Computed values

Crystal  Space group  System  Method  Remark  Result
Nb3B4  #12  -  TM  -  electronic density of states near the Fermi level (within about 0.4 eV) 0.302 states/eV per atom
Zr6AlO  #148  -  DFT-LDA  -  electronic density of states near the Fermi level (within about 0.4 eV) 0.951 states/eV per atom
Cu3Au-type MnPd3  -  (111) facet, slab thickness = 11.1 Å  PBEsol+DMFT  -  max. long-lived d moment (PM state) 4.190 μ_B; largest equal-time local magnetic moment of any d shell 4.255 μ_B
LaVNiP2  I-4m2  neutral P vacancy, 25-atom cell  HSEsol  -  electronic density of states near the Fermi level (within about 0.4 eV) 0.298 states/eV per atom; spin polarization around the Fermi energy 32.98 %; net spin magnetic moment per cell 11.55 μ_B; max. atomic spin moment ms 2.216 μ_B
ScIBr  #11  S replacing Br (SBr), 1 out of 8  r²SCAN+D3(BJ)+SOC  doubtful: it includes the strain energy of another functional's geometry  energy of substitution -0.9 eV
LiPoO2Br  #11  (001) facet, slab thickness = 14.3 Å  HSE06 hybrid DFT  -  ionisation energy 6.5 eV
YAuCuSi2  -  slab model of the (100) surface, thickness t ≈ 10 Å  vdW-DF3-opt2  -  electronic density of states near the Fermi level (within about 0.2 eV) 0.410 states/eV per atom
SrMgAg2In2  P-3m1  -  DFT (PBEsol)  -  lowest zone-center optical phonon frequency (negative if imaginary) 51.82 cm^-1